DFT results

1. Hf2ScN3 (Immm): PET-OMAD-S (machine-learned potential) ΔE_f -2.06 eV atom⁻¹